First-principles data

Task: estimate the HISS + one-dimensional multiphonon theory with HSE06 coupling result for Hᵢ–Zn_Ga in monoclinic gallia (Ga sublattice position coordinated by 4 O atoms, mean separation 1.84 Å, total spin magnetization 1 μB (charge state +1), 0 μB (charge state 0)) (remark: the host also self-traps holes; such values missed their lab check badly, and real capture can be far faster).
Answer: direct multiphonon capture cross-section at 300 K (hole capture at charge 0) 9.1e-15 cm²

Q: What does HSE06 give for an Ir_Al center in α-aluminium oxide (charge -3, spin 1/2, about C1 symmetry, nucleus: Ir with 3 O at 1.98 to 2.25 Å, part of the defect and with the most spin) (remark: this charge is never the stable one)?
A: The net spin on the atom (in its Voronoi cell) is 0.694 electrons, the net s spin on the atom (in its PAW sphere) is 0.234 electrons, the net p spin on the atom (in its PAW sphere) is 0.008 electrons, the net d spin on the atom (in its PAW sphere) is 0.607 electrons and the net f spin on the atom (in its PAW sphere) is 0.001 electrons.

Task: estimate the rev-vdW-DF2 result for NH₂NH on the Ru(0001) surface at a trimethylenemethane precoverage of 2.0 nm⁻² (1.02 nm² cell, tmm: trimethylenemethane).
Answer: shortest bond from adsorbate N to surface Ru 2.11 Å, N-H bond length within the adsorbate 1.03 Å and N-N bond length within the adsorbate 1.45 Å

Task: estimate the r2SCAN with a full core hole result for the O atom (of those within 4 Å) whose 1s level changes most at an O vacancy (charge 0) in amorphous oxide with a metal composition of In:Ga:Zn = 3:1:2 (remark: such values missed their lab check; a learned potential made the glass; some sites may ionize in a larger cell; some sites include a lasting rearrangement of the glass).
Answer: onset of the O K-edge absorption (where the cross-section reaches 0.25 Mb, with 1 eV broadening, calibrated to ZnO's measured peak, mean over 24 sites) 531.59 eV, onset of the O K-edge absorption (where the cross-section reaches 0.25 Mb, with 1 eV broadening, calibrated to ZnO's measured peak, lowest of 24 sites) 530.67 eV, onset of the O K-edge absorption (where the cross-section reaches 0.25 Mb, with 1 eV broadening, calibrated to ZnO's measured peak, highest of 24 sites) 532.60 eV, scatter (1σ) of the onset of the O K-edge absorption (over 24 sites) 0.50 eV, onset of the O K-edge absorption (where the cross-section reaches 0.25 Mb, with 1 eV broadening, calibrated to ZnO's measured peak, mean over the 5 sites where it's bonded to 3 In and 1 Zn) 531.20 eV and onset of the O K-edge absorption (where the cross-section reaches 0.25 Mb, with 1 eV broadening, calibrated to ZnO's measured peak, mean over the 5 sites where it's bonded to 1 In, 1 Ga and 2 Zn) 531.76 eV

Task: estimate the optB86b-vdW result for a 6-layer stack of WS2 in AbA BcB AbA CaC AbA BcB stacking (sites lettered from the bottom, anions in capitals) (remark: not checked against measurements; this method probably binds layers somewhat too strongly).
Answer: interlayer binding energy (per interface) 25.14 meV/Å²

Q: What does ωB97M-V//r2SCAN+rVV10 give for Zr(NMe2)4 adsorbed on fluorinated bixbyite Y2O3(111), with 3.1 bridging F per nm² (molecular adsorption, coverage 0.52 nm⁻²) (remark: not checked against measurements)?
A: The adsorption energy (negative if bound) is -2.86 eV.

Q: What does HISS give for an As DB (backed by 2 Ga) near the Al₂O₃/GaAs(001) interface (As-terminated GaAs) (0.7 Å into the GaAs from interface 1, the upper As-terminated (001) face of GaAs against Al2O3, total charge 0, reaction: among the atoms of As-H + H2O, a step that breaks As-H and O-H and forms As-As, Al-O and H-H) (remark: one path at one site in one model; not checked against measurements)?
A: The energy of the initial state relative to the neutral passivated site alone and H2O in the gas is -0.42 eV and the energy of the final state relative to the neutral passivated site alone and H2O in the gas is -1.01 eV.

Task: estimate the r2SCAN result for an In atom (with a share of the trapped electrons; neighbours O at 2.07, 2.12, 2.27 and 2.43 Å; nearest metal Zn at 2.56 Å; 2.67 Å from the defect) at interstitial H (charge -1; as a hydroxyl; nearest metals Zn at 2.4 Å, Zn at 2.5 Å, In at 2.7 Å, In at 2.9 Å and In at 3.0 Å) in amorphous oxide with a metal composition of In:Ga:Zn = 2:1:2 (remark: such values missed their lab check, which had only other elements; a learned potential made the glass; it may ionize in a larger cell; metals trap two of the electrons, and in HSE06 such forms are almost never as stable as charge +1; includes a lasting rearrangement of the glass; the sign means little, as η is near 1).
Answer: quadrupole coupling C_Q of ¹¹⁵In -308 MHz and field-gradient asymmetry η 0.93

Task: estimate the transition-state theory on r2SCAN+rVV10 result for the reaction O-Co(iPr-amd)* + H2 → O-CoH* + HiPr-amd (co-reactant's ligand exchange; following O-H* + Co(iPr-amd)2 → O-Co(iPr-amd)* + HiPr-amd; the grafted Co is bonded to one O and one OH of the surface; iPr-amd = N,N'-diisopropylacetamidinato) on hydroxylated (101) surface of α-cristobalite SiO₂, 4.9 OH nm⁻², all single silanols (surface cell area 1.63 nm²) (remark: this method missed its lab check on barriers; the products lie above the transition state; the reference surface isn't in its lowest form; the reference surface relaxed to a lower form).
Answer: log10 of the rate of crossing the barrier in s⁻¹ (from the gas at 1 Torr, per free site, 100 °C) -2.2, log10 of the rate of crossing the barrier in s⁻¹ (from the gas at 1 Torr, per free site, 200 °C) -1.0, log10 of the rate of crossing the barrier in s⁻¹ (from the gas at 1 Torr, per free site, 300 °C) -0.2 and log10 of the rate of crossing the barrier in s⁻¹ (from the gas at 1 Torr, per free site, 400 °C) 0.4

Task: estimate the ωB97M-V/SMD//B3LYP-D4 result for the silicon nitride wet-etch step in which two HF molecules cleave the Si-N bond of the model cluster Si(NHSiH₃)(OH)₂-NHSiH₃ in water (explicit solvation by 3 extra waters, 1 molar etchant in preassociated form, associative channel) (remark: this method missed its lab check; ωB97M-V's Si-N barriers are far below those from measured etch rates).
Answer: Gibbs energy barrier at 25 °C (largest rise from the reactants or any minimum reached first) 43.5 kJ/mol and log10 of the Eyring rate per bond in s⁻¹ (25 °C, 1 mol/L of preassociated etchant) 5.2

Q: What does PBEsol on HSE06 geometries give for vanadium (V, which isn't a vacancy) on Si's site next to interstitial C in 4H-SiC (P63mc) (4H polytype, charge +1, spin 1, on the quasi-cubic site of Si, about C3v symmetry, nucleus: C with 3 Si at 1.85 to 1.86 Å and 1 V at 1.97 Å, 1.97 Å from the atom with the most spin, mean of 3 alike) (remark: the ground state is unsure)?
A: The isotropic ¹³C hyperfine coupling a is 0.53 MHz, the axial ¹³C hyperfine coupling b (A∥ = a + 2b) is 3.87 MHz and the net spin on the atom (in its Voronoi cell) is 0.087 electrons.

Q: What does CCSD(T)//ωB97X-D3(BJ) give for gas-phase Mo(CO)⁺ production via e⁻ + Mo(C₆H₆)(CO) → Mo(CO)⁺ + C₆H₆ + 2e⁻ (remark: not checked against measurements; a large triples correction)?
A: The thermochemical threshold energy at 0 K is 9.31 eV.

Task: estimate the RPBE//rev-vdW-DF2 result for an adlayer of acac on Al/Cu-terminated θ-CuAl2(101) (1.88 nm² cell, acac: acetylacetonate) (remark: not checked against measurements).
Answer: mean formation energy per adsorbate (0.5 per nm², against CH4(g), H2O(g) and H2(g)) 5.13 eV, mean formation energy per adsorbate (1.1 per nm², against CH4(g), H2O(g) and H2(g)) 5.22 eV, mean formation energy per adsorbate (1.6 per nm², against CH4(g), H2O(g) and H2(g)) 5.27 eV, mean formation energy per adsorbate (2.1 per nm², against CH4(g), H2O(g) and H2(g)) 5.32 eV and mean formation energy per adsorbate (3.2 per nm², against CH4(g), H2O(g) and H2(g)) 5.91 eV

Q: What does PBE0-D3(BJ)/SMD//B3LYP-D4 give for the aqueous cleavage of the Si-N bond of Si(NH2)2(OH)-N(SiH3)2 (a cluster model of silicon nitride) by HO2⁻ (keeping its O-O bond) (3 further explicit waters, etchant at 1 mol/L, associative path) (remark: this method missed its lab check; ωB97M-V's Si-N barriers are far below those from measured etch rates)?
A: The Gibbs energy barrier at 25 °C (largest rise from the reactants or any minimum reached first) is 65.5 kJ/mol and the log10 of the Eyring rate per bond in s⁻¹ (25 °C, 1 mol/L of etchant) is 1.3.

Q: What does LAK on r2SCAN geometries give for an O vacancy holding one H (charge 0; as H on metal; the missing O was bonded to 2 Ga and 1 Zn; nearest metals Zn at 1.6 Å, Ga at 2.0 Å, Ga at 2.6 Å, Ga at 3.2 Å and Zn at 3.2 Å) in amorphous ternary oxide containing gallium and zinc in a mole ratio of 1 to 2 (remark: not checked against measurements; a learned potential made the glass; it may ionize in a larger cell; this form is never the stable one in HSE06)?
A: The standard deviation of the whole ESR pattern from In, Ga and H hyperfine splittings is 72.4 mT, the standard deviation of the whole ESR pattern from In, Ga and H hyperfine splittings (without the nucleus that adds most) is 4.8 mT and the participation ratio of the spin (as a share of a cell of about 160 atoms) is 0.050.

Task: estimate the LAK on r2SCAN geometries result for an O atom (bonded to 3 Ga at 1.79 to 2.02 Å) in amorphous oxide with a metal composition of In:Ga:Zn = 1:3:2 (melt-quench model no. 6, without defects) (remark: such values missed their lab check; a learned potential made the glass).
Answer: quadrupole coupling C_Q of ¹⁷O 6.06 MHz